First-principles data

HfAlGa2 (space group P4/mmm) by r2SCAN meta-GGA => Debye temperature derived from elastic moduli 289.7 K